The band of the Si-O stretch of OH bonded to Si (mixed with the motion of the slab's own bonds; the lower in wavenumber of 2 such; 4 modes per cell) at the reacting site before the step O-H* + Hf(NEtMe)4 → O-Hf(NEtMe)3* + HNEtMe on amorphous SiO2 with a surface OH density of 4.1 nm⁻² (in-plane cell area of 1.5 nm²) was studied in PBEsol (remark: not checked against measurements; one small patch, and a learned potential made the glass; rough, from few k-points), where its infrared intensity (per cell, summed over both in-plane directions) equals 580 km/mol.